DFT results

MnFe4Al [Pmma], (001) surface by r²SCAN -> work function 3.82 eV
MgCd3I8 [P63mc] by HSE06+D3 -> formation energy -0.81 eV per atom
Ag₂Al₂TeS₃ [#5] by r²SCAN -> formation energy -0.77 eV per atom
Sr6CaZr(BO3)6 [R-3] by HSE -> theoretical least direct gap 6.18 eV
La₅Ta₂O₁₂ [#12] by r²SCAN -> shear modulus 56 GPa, Young's modulus 148 GPa
Y₃InSe₅ [#11], neutral Se vacancy (V(Se)), Se-rich conditions by r2SCAN+rVV10 -> formation energy 3.74 eV
Mg₉Ni₆Ga₄O₂₁ [#2] by r2SCAN+U -> theoretical least direct gap 3.73 eV
Ca6NiAu5 [P4/mmm], (101) surface, no spin by r²SCAN -> surface energy 0.76 J/m²
NaCu₃S₂ [#122] by r²SCAN -> theoretical band gap 1.38 eV
Sr23AgW7TcO48 [P-1] by r2SCANh -> magnetic moment 0.00 μB per atom
Al₃RhO₆ [#7] by HSE -> theoretical band gap 3.94 eV
CsTa16C8P4Se8 [P-6m2], (0001) surface by r²SCAN -> adsorption energy of O by r2SCAN 2.43 eV
ThZrBi [P4/nmm] by r2SCAN+rVV10 -> volume 28.0 Å³ per atom
Zr₆NiSb₂(202̄1) surface [#189], non-spin-polarized by r²SCAN -> surface energy 1.72 J/m²
Sr₂Nb₂O₅N [#125] by r²SCAN -> density 5.79 g/cm³, energy above competing phases 5 meV/atom, cohesive energy 6.39 eV/atom, states at Fermi level 0.21 per eV per atom
GeF2 [Pnma] by HISS -> theoretical band gap by HISS 5.71 eV, theoretical excess of the least direct gap over the band gap by HISS 0.30 eV